Computed values

Calculations on W3Hf2 [R-3m, rhombohedral] with AM05 yield a D(E) averaged from about 0.2 eV below to about 0.2 eV above EF of 0.928 states/eV per atom.
With PBEsol, we obtain for Ni2Ag4Ti2B [I4/mmm, tetragonal] a D(E) averaged from about 0.2 eV below to about 0.2 eV above EF of 1.139 states/eV per atom, a spin polarization near EF of 39.70 % and a largest atomic spin magnetic moment of 1.114 μB.
With r²SCAN+D3(BJ), we obtain for PtPdSr2 [R3m, rhombohedral] (on the lattice of Sr2PdCu) a D(E) averaged from about 0.2 eV below to about 0.2 eV above EF of 0.582 states/eV per atom and a mean carrier speed at the Fermi energy of 2.793 10⁵ m/s.
With HSE06, we obtain for PbSc2 [P63/mmc, hexagonal] (on the lattice of Sc2Sn) a D(E) averaged from about 0.2 eV below to about 0.2 eV above EF of 1.151 states/eV per atom.
Calculations on TaBS [R-3m, rhombohedral] with HSEsol yield a D(E) averaged from about 0.2 eV below to about 0.2 eV above EF of 0.141 states/eV per atom.
Calculations on ruthenium aluminide [P42/mmc, tetragonal] with optPBE-vdW yield a D(E) averaged from about 0.2 eV below to about 0.2 eV above EF of 1.129 states/eV per atom.
Calculations on Rh2ScCa [P4/mmm, tetragonal] (on the lattice of CaYRh2) with r²SCAN (remark: doubtful) yield a D(E) averaged from about 0.2 eV below to about 0.2 eV above EF of 0.432 states/eV per atom and a mean carrier speed at the Fermi energy of 5.899 10⁵ m/s.
Calculations on Ga2NbMg [P4/mmm, tetragonal] (on the lattice of MgZrGa2) with HSE06 yield a D(E) averaged from about 0.2 eV below to about 0.2 eV above EF of 0.369 states/eV per atom and a mean carrier speed at the Fermi energy of 7.448 10⁵ m/s.
With OFR2, we obtain for InB3PSb3 [Pmm2, orthorhombic] a D(E) averaged from about 0.2 eV below to about 0.2 eV above EF of 0.258 states/eV per atom.
Calculations on SnZrHf [P4/nmm, tetragonal] with LDA yield a D(E) averaged from about 0.2 eV below to about 0.2 eV above EF of 0.760 states/eV per atom.
Calculations on ZnSr [R-3m, rhombohedral] with optB88-vdW yield a D(E) averaged from about 0.2 eV below to about 0.2 eV above EF of 0.896 states/eV per atom and a mean carrier speed at the Fermi energy of 3.577 10⁵ m/s.
Calculations on Al2ZnZr3 [P4/mmm, tetragonal] with optPBE-vdW yield a D(E) averaged from about 0.2 eV below to about 0.2 eV above EF of 0.873 states/eV per atom.
Calculations on ZrRh [Cmcm] with vdW-DF2 yield a D(E) averaged from about 0.2 eV below to about 0.2 eV above EF of 0.853 states/eV per atom and a mean carrier speed at the Fermi energy of 3.772 10⁵ m/s.
Calculations on tantalum diphosphide [Immm, orthorhombic] with LDA (VWN) yield a D(E) averaged from about 0.2 eV below to about 0.2 eV above EF of 0.134 states/eV per atom.
With LAK, we obtain for AgPdLu2 [P4/mmm, tetragonal] (remark: doubtful) a D(E) averaged from about 0.2 eV below to about 0.2 eV above EF of 0.521 states/eV per atom and a mean carrier speed at the Fermi energy of 7.206 10⁵ m/s.
With PBEsol, we obtain for PtTa2 [I4/mmm, tetragonal] a D(E) averaged from about 0.2 eV below to about 0.2 eV above EF of 0.961 states/eV per atom, a mean carrier speed at the Fermi energy of 3.903 10⁵ m/s, an elastic stiffness c11 of 377.0 GPa, an elastic stiffness c12 of 158.1 GPa, an elastic stiffness c13 of 183.4 GPa and an elastic stiffness c33 of 415.3 GPa.
Calculations on In2La4O [I4/mmm, tetragonal] with PBEsol yield a D(E) averaged from about 0.2 eV below to about 0.2 eV above EF of 0.871 states/eV per atom, a GH of 17.60 GPa, a Young's modulus E in the Hill approximation of 47.85 GPa, an elastic stiffness c11 of 108.9 GPa, an elastic stiffness c12 of 38.45 GPa and an elastic stiffness c13 of 40.67 GPa.
With MS-PBEl, we obtain for Pd3AuW2 [Pmm2, orthorhombic] (+2.4% uniaxial strain along [001]) a D(E) averaged from about 0.2 eV below to about 0.2 eV above EF of 0.506 states/eV per atom, a strain energy of 8.498 meV atom⁻¹ and an applied uniaxial stress (σ > 0 for tension) of 7.325 GPa.
Calculations on CdAuCs2I [P4/nmm, tetragonal] (at 8 GPa) with HSEsol+SOC yield a D(E) averaged from about 0.2 eV below to about 0.2 eV above EF of 0.191 states/eV per atom.
With PBEsol, we obtain for V2ZrHfGe2 [I4mm, tetragonal] a D(E) averaged from about 0.2 eV below to about 0.2 eV above EF of 0.543 states/eV per atom, a GH of 80.01 GPa, a Young's modulus E in the Hill approximation of 206.3 GPa, an elastic stiffness c11 of 211.5 GPa, an elastic stiffness c12 of 165.9 GPa and an elastic stiffness c13 of 100.8 GPa.
Calculations on V2TiSi2C5 [P3m1, trigonal] with AM05 yield a D(E) averaged from about 0.2 eV below to about 0.2 eV above EF of 0.493 states/eV per atom.
Calculations on YZrInGa [P4mm] with r²SCAN yield a D(E) averaged from about 0.2 eV below to about 0.2 eV above EF of 0.822 states/eV per atom, an intraband plasma frequency ωp (isotropic average) of 4.226 eV, an ab-plane unscreened plasma frequency of 4.602 eV, a free-carrier plasma energy in the c direction of 3.350 eV, a ρ0λ averaged over transport directions of 13.61 10⁻¹⁶ Ω m² and a ρλ perpendicular to the c-axis of 11.35 10⁻¹⁶ Ω m².
Calculations on WTi5 [P4/mmm, tetragonal] with PBEsol yield a D(E) averaged from about 0.2 eV below to about 0.2 eV above EF of 1.968 states/eV per atom, an intraband plasma frequency ωp (isotropic average) of 5.324 eV, an ab-plane unscreened plasma frequency of 6.029 eV, a free-carrier plasma energy in the c direction of 3.514 eV, a ρ0λ averaged over transport directions of 5.293 10⁻¹⁶ Ω m² and a ρλ perpendicular to the c-axis of 4.115 10⁻¹⁶ Ω m².
With HSE06, we obtain for HfZrBi [I4/mmm] a D(E) averaged from about 0.2 eV below to about 0.2 eV above EF of 0.557 states/eV per atom.
With r²SCAN, we obtain for Ga2NAs [P3m1, trigonal] (+1% biaxial strain in the (0001) plane, other dimensions held) a D(E) averaged from about 0.2 eV below to about 0.2 eV above EF of 0.110 states/eV per atom, an intraband plasma frequency ωp (isotropic average) of 2.264 eV, an ab-plane unscreened plasma frequency of 2.497 eV, a free-carrier plasma energy in the c direction of 1.706 eV, a ρ0λ averaged over transport directions of 53.73 10⁻¹⁶ Ω m² and a ρλ perpendicular to the c-axis of 42.75 10⁻¹⁶ Ω m².
Calculations on ThCr2Si2-type Co2LaSi2 [I4/mmm, tetragonal] with r²SCAN yield a D(E) averaged from about 0.2 eV below to about 0.2 eV above EF of 0.603 states/eV per atom, an intraband plasma frequency ωp (isotropic average) of 4.009 eV, an ab-plane unscreened plasma frequency of 3.197 eV, a free-carrier plasma energy in the c direction of 5.269 eV, a ρ0λ averaged over transport directions of 14.40 10⁻¹⁶ Ω m² and a ρλ perpendicular to the c-axis of 20.33 10⁻¹⁶ Ω m².
Calculations on TiVCSi [P-3m1] with WC yield a D(E) averaged from about 0.2 eV below to about 0.2 eV above EF of 0.430 states/eV per atom.
With rMS-RPBEl, we obtain for BaAgSnSb [Cmcm] a D(E) averaged from about 0.2 eV below to about 0.2 eV above EF of 0.353 states/eV per atom.
Calculations on SnGe4C [I-4m2, tetragonal] (at 1 GPa) with r²SCAN+rVV10 yield a D(E) averaged from about 0.2 eV below to about 0.2 eV above EF of 0.173 states/eV per atom.
With PBEsol+SOC, we obtain for SnFe2Ge [Fm-3m, cubic] (on the lattice of Fe2AlGe) a D(E) averaged from about 0.2 eV below to about 0.2 eV above EF of 0.578 states/eV per atom and a largest atomic spin magnetic moment of 0.000 μB.
Calculations on Hf2RuZn [Fm-3m] with LDA yield a D(E) averaged from about 0.2 eV below to about 0.2 eV above EF of 0.550 states/eV per atom and a mean carrier speed at the Fermi energy of 4.425 10⁵ m/s.
With r²SCAN, we obtain for MoW2TaAs4 [Pmm2, orthorhombic] a D(E) averaged from about 0.2 eV below to about 0.2 eV above EF of 0.503 states/eV per atom.